AlCp adsorbed on Al-terminated θ-CuAl2(001) by rev-vdW-DF2 → d<sub>min</sub>(Al_ads-Al_surf) 2.60 angstrom, maximum Al-C bond length within the adsorbate 2.33 angstrom, longest intra-adsorbate C-C bond length 1.43 angstrom
AlCpCl2 adsorbed on Al/Sc-terminated Al3Sc(111) by rev-vdW-DF2 (remark: some starts fell apart, so it may be short-lived) → d<sub>min</sub>(Al_ads-Al_surf) 2.58 angstrom, nearest-neighbour Al_ads–Sc_surf distance 3.18 angstrom, nearest-neighbour C_ads–Sc_surf distance 2.68 angstrom, nearest-neighbour Cl_ads–Sc_surf distance 2.70 angstrom, d(Al–C) in the adsorbate 2.07 angstrom, longest intra-adsorbate C-C bond length 1.46 angstrom